elementary step CN* -> C* + N* on the Cu(111) surface by harmonic transition-state theory on rev-vdW-DF2 (remark: this method missed its lab check on barriers; the surface itself rearranges) -> log10 of the forward rate coefficient in s⁻¹ at 200 °C -28.4, log10 of the forward rate coefficient in s⁻¹ at 300 °C -21.5, log10 of the forward rate coefficient in s⁻¹ at 400 °C -16.6